First-principles data

AlB5O in C2/m by r2SCAN meta-GGA => mean nearest-neighbor distance dNN(B) 1.653 Å, mean nearest-neighbor distance dNN(Al) 1.744 Å